Q: What does r²SCAN give for La4Te2SeS5 (No. 1)?
A: The energy of mixing ΔE_mix (reference states: La4Se3S5 and La4Te3S5, both in space group P1) is 15.71 meV/atom.

Q: What does r²SCAN give for La4TeSe2S5 (No. 1)?
A: The energy of mixing ΔE_mix (reference states: La4Se3S5 and La4Te3S5, both in space group P1) is 32.12 meV/atom.